DFT results

α-gallium nitride, complex of substitutional Cd on the Ga site and substitutional Cd on the Ga site (Cd_Ga–Cd_Ga), most stable geometry for each charge state by HSE06 (remark: not checked against measurements) → (0/-1) charge transition level above the VBM at -1.5% hydrostatic volume change 0.464 eV, (0/-1) charge transition level above the VBM at +1.5% hydrostatic volume change 0.455 eV, Fermi level above EV at which the stable charge state changes between 0 and -1, with -2% biaxial strain in the (001) plane 0.484 eV, Fermi level above EV at which the stable charge state changes between 0 and -1, with +2% biaxial strain in the (001) plane 0.309 eV, ε(0/-1) − E_VBM for the lowest-energy orientation under [100] uniaxial stress at -1% strain 0.448 eV, ε(0/-1) − E_VBM for the lowest-energy orientation under [100] uniaxial stress at +1% strain 0.433 eV